We ran r²SCAN on the ruthenium impurity at the asymmetric Σ9 CSL boundary on (111)/(-1-15), tilted about [1-10], in fcc Cu (substituting for Cu 3.4 Å from the boundary plane, one solute atom per 1.00 nm²) (remark: this method missed its lab check) and found that its segregation energy relative to a substitutional site in bulk Cu (negative = favorable segregation) is -0.03 eV.